[PBEsol] TiP [R3m, #160]: atomic volume = 15 Å³/atom
[PBEsol] Sc4GaAs5 [Imm2], on the lattice of In4GaAs5: calculated bandgap = 1.3 eV
[r2SCAN] In₃Zn₃La₃Eu₂Ca [Imm2, #44]: average DOS within approximately ±0.4 eV of the Fermi level = 1.275 states/eV per atom, degree of spin polarisation around E_F = 59.34 %, maximum local spin moment = 6.969 μ_B, mixing enthalpy with respect to F4̄3m CaLaZnIn and F4̄3m EuLaZnIn = 1.775 meV per atom
[PBEsol+U+SOC] MnCd₂S₃ [P6₃mc, #186] (remark: not the ground state): CBM effective mass = 0.13 m₀
[PBEsol] Co3NiV2Si6 [Fmm2]: average DOS within approximately ±0.4 eV of the Fermi level = 0.358 states/eV per atom, arithmetic mean of the Voigt and Reuss shear moduli = 86.69 GPa, E_Hill = 226.5 GPa, highest zone-center phonon frequency of the computed cell = 427.6 cm^-1, mixing enthalpy with respect to P4̄m2 Co₂VSi₃ and P4̄m2 Ni₂VSi₃ = -27.94 meV per atom, Poisson's ratio from the Hill-averaged bulk and shear moduli = 0.306
[PBEsol] monoclinic BiBaO₃ [C2/m, #12], (001)-plane biaxial strain: -2%: ΔE vs. the undeformed cell = 6.994 meV per atom, avg. in-plane stress (+ = tension) = -3.462 GPa
[PBEsol] B₄NP₃ [P3m1, #156]: bulk modulus = 190 GPa
[PBEsol] InIr₂Zr [Pmmm, #47]: bulk modulus = 206 GPa
[HSE06] chalcopyrite CdSnAs2 [I-42d], -0.8% biaxial strain in the (110) plane: calculated E_g^dir = 0.318 eV, ΔE vs. the undeformed cell = 1.320 meV per atom, avg. in-plane stress (+ = tension) = -0.863 GPa; vs experimental value: unstrained CdSnAs2 (chalcopyrite, I-42d): band gap 0.26 eV (298 K)
[PBEsol] MgCdGe₂Bi₂As₂ [C2, #5]: average distance from As to its 4 nearest neighbors = 2.559 Å, average distance from Bi to its 4 nearest neighbors = 2.792 Å
[r2SCAN] AlGaSSe2 [Cc]: E_form = -0.9 eV per atom
[PET-MAD-S 1.6 (machine-learned potential)] SrLaAuIn [F-43m]: lowest ω_opt(Γ) (< 0 if imaginary) = 25.20 cm^-1
[MACE-MPA-0 (machine-learned potential)] SrZrTeO6 [P312] (remark: without LO-TO splitting): top zone-centre optical mode = 654 cm^-1
[PBEsol] Cd₃MgS₃Se [P3m1, #156], +2.4% equibiaxial strain in (0001), other strain components zero (remark: doubtful): ε(0) = 10
[LDA] In5Al3P5As3 [P3m1]: atomic volume = 24 Å³/atom
[PBEsol] GaTa₂ [I4/mmm, #139]: phonon-limited basal-plane resistivity at 300 K = 43.45 μΩ-cm, phonon resistivity ρ_ph parallel to c at T = 300 K = 25.97 μΩ-cm, electron-phonon coupling constant λ = 0.467, electron mean free path (EMFP) at 300 K = 3.495 nm
[HSE06] InAl4As2Sb3 [Cm], -2% uniaxial strain along [010]: calculated E_g^dir = 1.479 eV, ΔE vs. the undeformed cell = 3.177 meV per atom, longitudinal stress in uniaxial tension (+) or compression (−) = -1.864 GPa
[PET-OMat-S (machine-learned potential)] CoTa₄Si [I422, #97], +1.6% uniaxial deformation along [110]: atomic volume = 16 Å³/atom
[vdW-DF2] FeCo₂ [C2/c, #15], +1.2% uniaxial deformation along [010]: total magnetic moment per atom = 1.9 μB per atom
[LDA] Ge2SSe2Te [P3m1]: lowest ω_opt(Γ) (< 0 if imaginary) = 35.25 cm^-1
[HSE06] Sr₂CaAs₂ [P3̄m1, #164]: calculated bandgap = 1.2 eV
[r2SCAN] Sn₈RhRu₃ [P422, #89], (100)-plane biaxial strain: +1%: average DOS within approximately ±0.4 eV of the Fermi level = 0.529 states/eV per atom, ΔE vs. the undeformed cell = 2.929 meV per atom, avg. in-plane stress (+ = tension) = 2.337 GPa
[MACE-MPA-0 (machine-learned potential)] PtV₈ [I4/mmm, #139]: elastic constant C44 = 54.00 GPa, Poisson's ratio from the Hill-averaged bulk and shear moduli = 0.371, longitudinal wave velocity of the polycrystalline aggregate = 5.948 km s⁻¹, aggregate shear-wave velocity V_S = 2.692 km s⁻¹, elastic-constant Debye temperature T_D = 378.9 K
[PBEsol on HSE06 bands with spin–orbit coupling] NbOsSb [F-43m]: direction-averaged μ_e at 300 K = 370.4 cm² V⁻¹ s⁻¹, μ_p at 300 K (isotropic average) = 122.6 cm² V⁻¹ s⁻¹
[r2SCAN] BaKSF [P4/nmm, #129]: atomic volume = 26 Å³/atom
[PBEsol] Cd2Zn3S3Se2 [R3m]: lowest ω_opt(Γ) (< 0 if imaginary) = 30.27 cm^-1
[r2SCAN0] Cs2Y2CaMgSe6 [Amm2]: calculated E_g^dir = 4.459 eV
[TASK] SnCu₂BeSeS₃ [P1, #1], pressure: 10 GPa: calculated E_g^dir = 1.551 eV
[HSE06] NiSc₂P [Amm2, #38]: lowest ω_opt(Γ) (< 0 if imaginary) = 167.2 cm^-1
[PET-OMat-S+D3(BJ) (machine-learned potential)] Ti3TaNb2W3Al3 [Imm2], -1% biaxial strain in the (001) plane: lowest ω_opt(Γ) (< 0 if imaginary) = 82.34 cm^-1
[PBEsol] In₈Pd₃Ni [Pm3̄m, #221]: arithmetic mean of the Voigt and Reuss shear moduli = 31.98 GPa, E_Hill = 86.02 GPa, highest zone-center phonon frequency of the computed cell = 183.2 cm^-1, mixing enthalpy with respect to Fm3̄m PdIn₂ and Fm3̄m NiIn₂ = 1.620 meV per atom, Poisson's ratio from the Hill-averaged bulk and shear moduli = 0.345, longitudinal wave velocity of the polycrystalline aggregate = 3.962 km s⁻¹
[PET-OMat-S (machine-learned potential)] Ir₂HfSc [I4/mmm, #139]: atomic volume = 17 Å³/atom